DFT results

crystal & space group & observed & functional & formation energy [eV/atom] \\
\hline
HfZrSe$_4$ (hafnium zirconium selenide) & No. 119 & - & MACE-MPA-0+D3(BJ) (machine-learned potential) & -1.19 \\
Zr4Si5Ge3 & Cm & - & MACE-MPA-0 (machine-learned potential) & -0.63 \\
MgCd$_4$HgSe$_3$S$_3$ & No. 8 & - & SevenNet-0 (machine-learned potential) & -0.66 \\
PbTa2SiC2Ge2 & P2 & - & PET-MAD-S 1.6 (machine-learned potential) & 0.40 \\
SnSi$_3$C$_4$ & No. 156 & - & PET-OMAD-S (machine-learned potential) & 0.11 \\
VSnS4 & P2/m & - & PBE+D3(BJ) & -0.66 \\
α-PbF$_2$ & No. 62 & formation enthalpy = -664 kJ/mol (orthorhombic) & DFT-r2SCAN & -2.58 \\
Ag$_2$ReTcO$_8$ (silver rhenium technetium oxide) & No. 82 & - & MACE-MPA-0 (machine-learned potential) & -1.32 \\